We ran HSEsol on a neutral carbon-on-germanium antisite defect (next to 3 Ge and 1 Si) in CGe$_{3}$Si$_{2}$ (P3m1) (simulation box of 24 atoms) and found that its density of states within about 0.4 eV of the Fermi level is 0.085 states/eV per atom.
We ran HSE on the ordered Hf$_{0.75}$Ti$_{0.25}$As(11$\bar{2}$0) surface (P3m1) (film 9.3 angstroms in thickness) (remark: doubtful: it includes the strain energy of another functional's geometry) and found that its surface energy is 1.6 J/m2.
We ran HSE on a neutral Ga vacancy (site 1 of 3) in Sr2Pt3Ga4Sn (P-4m2) (30-atom cell, from the pure elements) (remark: doubtful: it includes the strain energy of another functional's geometry) and found that its formation energy is 1.8 eV.
When the AgInTi(100) surface (C2/m) (film 21.4 angstroms in thickness) is calculated with HSE, the work function is 4.1 eV.
We ran r²SCAN on Cu$_{6}$InSi (Pmm2) and found that its lattice constant a is 4.171 Å, its lattice constant b is 5.400 Å and its lattice constant c is 4.527 Å.
When a 2D sheet of ordered Hf$_{0.75}$Ti$_{0.25}$S$_{2}$ (R$\bar{3}$m) (1 monolayer) is calculated with r²SCAN+SOC, the theoretical band gap is 0.9 eV.
We ran HSE on the CuPY(110) surface (I4$_{1}$md) (film 4.1 angstroms in thickness) and found that its density of states within about 0.2 eV of the Fermi level is 0.358 states/eV per atom.
We ran HSE on a neutral La interstitial in La9In3N2 (P-3m1) (28-atom cell, from the pure elements) (remark: doubtful: it includes the strain energy of another functional's geometry) and found that its formation energy is 3.1 eV.